Calculated properties

PET-OMat-S (machine-learned potential) predicts that a neutral Mo vacancy (next to 8 Ta) in TiTa2Mo3 (P4/mmm) (24-atom cell, from the pure elements) has a formation energy E_f of 3.0 eV.
DFT-HSE06 gives the (010) surface of Ga2AlAsSe3 (Cm) (7.7 Å film) (remark: doubtful: the cells may differ in a second way, such as a distortion that only some of them made, so their differences needn't come from the stated change) a calculated VBM–CBM gap of 2.6 eV.
DFT-r2SCAN gives a neutral In vacancy (site 1 of 3) in In3Al2N3As2 (Cm) (30-atom cell) a DOS near E_F (about ±0.4 eV) of 0.226 states/eV per atom.
SevenNet-0 (machine-learned potential) predicts that the In8Ag (100) surface (No. 139) (9.8-Å-thick slab) has a specific surface energy of 0.3 J/m^2.
MACE-MPA-0 (machine-learned potential) gives a neutral Zr vacancy (14-fold site) in Zr4O (Pm-3m) (40-atom cell, O-rich) a formation energy E_f of 0.8 eV.
DFT-r2SCAN predicts that Ni7CuAg2Ca2 (No. 6) has a calculated VBM–CBM gap of 0.0 eV.
DFT-HSE06 gives the CuAuPt2 (11-20) surface (No. 194) (6.9-Å-thick slab) (remark: doubtful) a DOS near E_F (about ±0.2 eV) of 0.271 states/eV per atom.
optB86b-vdW predicts that the CuNi3Ti2 (11-20) surface (No. 164) (8.3-Å-thick slab) (remark: doubtful: it includes the strain energy of another functional's geometry) has a specific surface energy of 2.1 J/m^2.
DFT-r2SCAN predicts that BiZr2La2Sb (No. 42) has a density of 7.577 g cm⁻³, an average nearest-neighbour interatomic distance of 3.151 Å and an average nearest-neighbor distance around Zr (CN = 12) of 3.356 Å.
DFT-PBEsol predicts that Lu substituting for Sn (10-fold site) in Pt2Sn3 (P63/mmc) (16.7% Lu) has a DOS near E_F (about ±0.4 eV) of 0.295 states/eV per atom.
rVV10 predicts that a neutral W vacancy in FeWO4Cl (P4/nmm) (28-atom cell) (remark: not the ground state) has a total magnetic moment per cell of 14 μ_B.
DFT-r2SCAN gives a Pb_As center in ZnPd7As2Te2 (No. 139) (1 in every 4 substituted) a substitution energy of 0.6 eV.